First-principles data

HSE06 gives AgBiOTe (P4/nmm) an average volume per atom of 21 A^3/atom.